When tin incorporated on the silicon sublattice (Sn(Si)) in MoSi₂ [I4/mmm, no. 139] is calculated with optB86b-vdW on r2SCAN geometries (remark: not checked against measurements; may not be converged with the cell's size), the solution energy (against bulk Sn and bulk Si) is 1.95 eV.